r²SCAN gives a film with its surfaces parallel to the (001) planes of Pt5Ni4 (slab thickness ca. 8 Å, Miller indices {210} in the underlying cubic lattice, Au substitution at the outermost Ni positions) (remark: doubtful) an E_vac − EF of 5.07 eV.